Computed values

At the DD-PBE0 on r²SCAN geometries level, one excess Sr atom in hydrogenated a-Si with 10% H (total cell charge 0, mean over cells of the lowest-energy site) (remark: not checked against measurements; a learned potential made the glass; the glass settled further in some cells) shows an E_sol vs. isolated Sr atom of -3.21 eV.

According to optB86b-vdW on r²SCAN geometries, a substitutional zirconium impurity at the titanium site (Zr_Ti) in tetragonal dititanium nitride [P42/mnm] (element-rich limits at μ_i = μ_i(pure element) or where a vacancy formation energy reaches zero, other compounds neglected) (remark: not checked against measurements) has a heat of solution of bulk zirconium at the Ti-rich limit of 0.55 eV and a heat of solution of bulk zirconium at the N-rich limit of -1.62 eV.

According to rev-vdW-DF2 on r²SCAN+rVV10 geometries, one N2 molecule in Na2Si2O5 in the amorphous state (most stable site in a single supercell, center 2.85 Å from the nearest unperturbed host atom, shortest guest–host distance d(N–Na) = 2.45 Å) (remark: not checked against measurements; a learned potential made the glass) has a solution energy (relative to the free gas, negative if bound) of -0.04 eV.

According to PBEsol on r²SCAN geometries, Zr on Si's site in TiSi [Pnma] (remark: not checked against measurements) has a dissolution energy of Zr with elemental bulk Zr and Si as reference states of 3.74 eV.

At the r²SCAN+rVV10 on r²SCAN geometries level, ruthenium interstitial in amorphous TiSi2O6 (charge state q = -1, electron chemical potential at midgap, average over the cells' most stable sites) (remark: not checked against measurements; a learned potential made the glass) shows a solution energy relative to bulk Ru of 5.20 eV and an E_sol vs. isolated Ru atom of -1.47 eV.

At the optB86b-vdW on r²SCAN geometries level, a substitutional rhodium impurity at the silicon site (Rh_Si) in orthorhombic titanium disilicide [Cmcm] (energetically preferred site among the inequivalent ones) (remark: not checked against measurements) shows a dissolution energy of Rh with elemental bulk Rh and Si as reference states of -0.69 eV.

According to optB86b-vdW on r²SCAN geometries, a substitutional potassium impurity at the molybdenum site (K_Mo) in orthorhombic dimolybdenum carbide [Pbcn] (remark: not checked against measurements) has a dissolution energy of K with elemental bulk K and Mo as reference states of 5.67 eV.

According to optB86b-vdW on r²SCAN geometries, a substitutional germanium impurity at the silicon site (Ge_Si) in tetragonal tungsten disilicide [I4/mmm] (remark: not checked against measurements; may not be converged with the cell's size) has a dissolution energy of Ge with elemental bulk Ge and Si as reference states of 0.69 eV.

According to RPBE on rescaled r²SCAN geometries, the carbon interstitial (C_i) in trigonal diniobium nitride [P-31m] (preferred site, C from CH4 with H2 evolution) (remark: not checked against measurements; the lowest interstitial has a host atom off its site, which may take a high barrier to reach; in the undisturbed crystal it would dissolve less, bind to vacancies more strongly and perhaps move faster) has a heat of solution without zero-point correction of 1.00 eV and a ZPE-corrected solution energy (ZPE from r2SCAN) of 0.47 eV.

At the DD-PBE0 on r²SCAN geometries level, an extra Ti atom in organosilicate glass (SiCOH) with CH2 as a quarter of its bridges (charge +2, Fermi level at mid-gap, mean over cells' lowest sites) (remark: not checked against measurements; the glass is a bond-switching model) shows an E_sol vs. isolated Ti atom of -2.67 eV.

According to r²SCAN+rVV10, one He atom in TiSi2O6 in the amorphous state (most stable site in a single supercell, center 2.76 Å from the nearest unperturbed host atom, shortest guest–host distance d(He–O) = 2.84 Å) (remark: not checked against measurements; a learned potential made the glass; bonds of the glass change; counted from a lower form of the glass) has a solution energy (relative to the free gas, negative if bound) of -0.04 eV and a zero-point vibrational energy (ZPVE) correction to the solution energy of 0.02 eV.

According to r2SCAN meta-GGA, interstitial Rh in borosilicate glass at 4 B : 15 Si (charge state q = +2, electron chemical potential at midgap, average over the cells' most stable sites) (remark: not checked against measurements; the glass is a bond-switching model) has a solution energy relative to bulk Rh of 6.51 eV and an E_sol vs. isolated Rh atom of 1.10 eV.